Simulation summary

formula, symmetry, method, result
C-type GaP3O9, -, r²SCAN, density ρ 3.31 g cm⁻³; signed distance to the hull of all other phases (positive above) -79 meV per atom; cohesive energy 5.25 eV/atom
MgHg2CdTe4, I-42m, r²SCAN, density ρ 6.22 g cm⁻³; signed distance to the hull of all other phases (positive above) 10 meV per atom; cohesive energy 2.10 eV/atom
RbInTe2 (rubidium indium telluride), #140, HSE, "lattice thermal conductivity along the a axis at room temperature from the Boltzmann transport equation with HSE06 0.48 W/(m K); κ_lat along the b axis at room temperature from the phonon Boltzmann equation in HSE06 0.48 W/(m K); HSE06 lattice thermal conductivity κ_lat in the c direction at room temperature from the phonon Boltzmann equation 1.86 W/(m K); phonon mean free path at 50% cumulative lattice thermal conductivity at room temperature (BTE, HSE06) 8.2 nm; orientation-averaged phonon thermal conductivity at room temperature excluding phonon-isotope scattering (BTE with the HSE06 hybrid functional) 0.95 W/(m K); four-phonon scattering fraction for heat-carrying phonons at room temperature (BTE, HSE06) 20.2 %"
Ba2LaCu2NbO8, Ima2, r²SCAN+U, shear modulus of elasticity 68 GPa; tensile modulus 174 GPa